Simulation summary

SevenNet-0 (machine-learned potential) run on Mg₆Se₅Te in P3m1, #156 finished: minimum optical phonon frequency ω_min at the Γ point (imaginary modes negative) = 29.57 cm-1
GFN1-xTB (tight binding) run on AlGa₂As₃ in Imm2, #44, uniaxial [010] strain of +1% finished: minimum optical phonon frequency ω_min at the Γ point (imaginary modes negative) = 61.15 cm-1
PBE run on LiPO2 in R-3m finished: minimum optical phonon frequency ω_min at the Γ point (imaginary modes negative) = -385.7 cm-1
LDA run on PbAs₂Se₂Te₂ in R3̄m, #166 finished: minimum optical phonon frequency ω_min at the Γ point (imaginary modes negative) = 39.71 cm-1
PBEsol run on YScN2 in C2/m finished: minimum optical phonon frequency ω_min at the Γ point (imaginary modes negative) = 106.1 cm-1
PET-OMAD-S+D3(BJ) (machine-learned potential) run on MgZnSe2 in R3m finished: minimum optical phonon frequency ω_min at the Γ point (imaginary modes negative) = 45.68 cm-1
PBEsol run on PbTiBa₂O₆ in Fm3̄m, #225 finished: minimum optical phonon frequency ω_min at the Γ point (imaginary modes negative) = -27.12 cm-1, relative permittivity ε_r (electronic contribution, averaged over directions) = 6.095, orientationally averaged refractive index in the long-wavelength limit = 2.469, signed birefringence (n_ε − n_ω) = 0.000
PBEsol run on Mg2Cd2CaZnS6 in Cm finished: minimum optical phonon frequency ω_min at the Γ point (imaginary modes negative) = 42.19 cm-1, relative permittivity ε_r (electronic contribution, averaged over directions) = 5.006, orientationally averaged refractive index in the long-wavelength limit = 2.237